First-principles data

Ni<sub>4</sub>IrPd<sub>3</sub>(101) surface (P4/mmm, #123) by DFT-r2SCAN => vacuum work function 4.67 eV
Ce<sub>2</sub>TaC<sub>2</sub>(011) surface (Immm, #71) by DFT-r2SCAN => vacuum work function 2.01 eV
LiBN(101) surface (Immm, #71) by r2SCAN+rVV10 => vacuum work function 2.54 eV
NdOsB<sub>4</sub>(110) surface (Pbam, #55) by DFT-r2SCAN => vacuum work function 3.32 eV
Nb5Ge3 (I4/mcm), (111) surface by DFT-r2SCAN => vacuum work function 4.18 eV
Ag<sub>2</sub>Al<sub>3</sub>C(01-12) surface (P-3m1, #164) by DFT-r2SCAN => vacuum work function 4.02 eV
NiTi<sub>4</sub>S<sub>8</sub>(100) surface (F-43m, #216), no spin by DFT-r2SCAN => vacuum work function 5.29 eV
Ti4C3N (R-3m), (01-18) surface by DFT-r2SCAN => vacuum work function 3.88 eV
CsZr6B3Te6 (P-31m), (0001) surface by r2SCAN+rVV10 => vacuum work function 1.91 eV
LaNi<sub>4</sub>Rh(201) surface (Cmmm, #65) by DFT-r2SCAN => vacuum work function 3.88 eV
CsZr<sub>4</sub>N<sub>5</sub>(110) surface (Cmmm, #65) by r2SCAN+rVV10 => vacuum work function 1.56 eV
Ca<sub>2</sub>Pd<sub>3</sub>Ag<sub>14</sub>(10-10) surface (R-3m, #166) by DFT-r2SCAN => vacuum work function 3.91 eV
CaLaGe<sub>3</sub>(170) surface (Cmcm, #63) by DFT-PBEsol => vacuum work function 3.63 eV
ZrGeTe(001) surface (P4/nmm, #129) by DFT-r2SCAN => vacuum work function 4.77 eV
Sc<sub>2</sub>Hf<sub>2</sub>ZrGe<sub>3</sub>(011) surface (Cmcm, #63) by DFT-r2SCAN => vacuum work function 3.64 eV
NbCu<sub>2</sub>Au<sub>15</sub>In<sub>2</sub>(32-1) surface (C2/m, #12) by DFT-r2SCAN => vacuum work function 4.97 eV